Simulation summary

compound; symmetry; system; theory; remark; result; measured
Sn2MgIn; Fm-3m; -; PET-OMAD-S (machine-learned potential); -; lowest optical phonon frequency at Γ (imaginary shown as negative) 61.41 cm⁻¹; -
KLaO6Ti2; No. 38; -; MACE-MPA-0 (machine-learned potential); -; lowest optical phonon frequency at Γ (imaginary shown as negative) 57.65 cm⁻¹; -
HSbSr2; No. 123; on the lattice of Sr2SbF; SevenNet-l3i5 (machine-learned potential); -; lowest optical phonon frequency at Γ (imaginary shown as negative) 49.42 cm⁻¹; -
Sr2PdO3; Immm; +1.2% biaxial strain in the (001) plane; PET-OMat-S (machine-learned potential); -; lowest optical phonon frequency at Γ (imaginary shown as negative) -101.3 cm⁻¹; -
AlKO6Ti2; No. 123; -; DFT-PBE; -; lowest optical phonon frequency at Γ (imaginary shown as negative) -335.4 cm⁻¹; -
α-Ti; No. 194; +1.5% biaxial strain in the (0001) plane; DFT-PBE; -; lowest optical phonon frequency at Γ (imaginary shown as negative) 137.3 cm⁻¹; -
MoRuSi; F-43m; on the lattice of MoCoSi; optB88-vdW; -; lowest optical phonon frequency at Γ (imaginary shown as negative) 300.4 cm⁻¹; -
As2Cr3Si4; No. 21; -; PET-OMat-S (machine-learned potential); -; lowest optical phonon frequency at Γ (imaginary shown as negative) 95.78 cm⁻¹; -
C2NbSi; No. 156; -; SevenNet-0 (machine-learned potential); -; lowest optical phonon frequency at Γ (imaginary shown as negative) 59.24 cm⁻¹; -
perovskite GeMgO3; No. 62; +1% biaxial strain in the (001) plane; DFT-PBEsol; -; "lowest optical phonon frequency at Γ (imaginary shown as negative) -43.03 cm⁻¹; mean electronic dielectric constant ε∞ 4.084; polarization-averaged long-wavelength refractive index 2.021"; unstrained GeMgO3 (phase not stated): refractive index = 1.741 (at 589 nm, least principal value)
Ga2AlN2Sb; Imm2; -; PET-MAD-S 1.6 (machine-learned potential); doubtful: it relaxed to a cell whose proportions differ from the given one's by over 8%; lowest optical phonon frequency at Γ (imaginary shown as negative) 50.04 cm⁻¹; -
Al2GaInSe6; No. 146; -; MACE-MPA-0 (machine-learned potential); -; lowest optical phonon frequency at Γ (imaginary shown as negative) 38.11 cm⁻¹; -
GaTe2Tl; No. 166; -; DFT-PBEsol; -; lowest optical phonon frequency at Γ (imaginary shown as negative) 53.22 cm⁻¹; -
beta-Ge3N4; No. 176; -; DFT-PBEsol; -; "lowest optical phonon frequency at Γ (imaginary shown as negative) 105.0 cm⁻¹; mean electronic dielectric constant ε∞ 5.183"; -
O6SnSr2Zr; No. 225; -; MACE-MPA-0 (machine-learned potential); -; lowest optical phonon frequency at Γ (imaginary shown as negative) -165.6 cm⁻¹; -
MoTe4W; -; 2D sheet, +2% biaxial strain in its plane; Stillinger-Weber (force field); -; lowest optical phonon frequency at Γ (imaginary shown as negative) 87.27 cm⁻¹; -
Bi2S3; No. 166; -1.5% biaxial strain in the (0001) plane; optB88-vdW; -; lowest optical phonon frequency at Γ (imaginary shown as negative) 42.67 cm⁻¹; -
F4LiSc; No. 166; -; DFT-PBE; -; lowest optical phonon frequency at Γ (imaginary shown as negative) 109.6 cm⁻¹; -
B2 AuZn; Pm-3m; -1% biaxial strain in the (001) plane; DFT-PBEsol; -; lowest optical phonon frequency at Γ (imaginary shown as negative) 140.2 cm⁻¹; -
SnZr2GeO8; P-4m2; -; MACE-MPA-0 (machine-learned potential); -; lowest optical phonon frequency at Γ (imaginary shown as negative) -122.4 cm⁻¹; -
TiTa2Nb3N6; Cm; -; PET-MAD-S 1.6 (machine-learned potential); -; lowest optical phonon frequency at Γ (imaginary shown as negative) 96.80 cm⁻¹; -
LaRu3Si2; No. 191; +3% uniaxial strain along [0001]; DFT-PBE; -; lowest optical phonon frequency at Γ (imaginary shown as negative) -55.03 cm⁻¹; -
cubic perovskite CsCaF3; Pm-3m; -; DFT-PBEsol; -; "lowest optical phonon frequency at Γ (imaginary shown as negative) 85.85 cm⁻¹; mean electronic dielectric constant ε∞ 2.398; polarization-averaged long-wavelength refractive index 1.549; signed birefringence (nε − nω) 0.000"; -
Cu2GaInO4; No. 164; +3.38% shear strain between [1-100] and [0001]; DFT-PBEsol; -; lowest optical phonon frequency at Γ (imaginary shown as negative) 41.47 cm⁻¹; -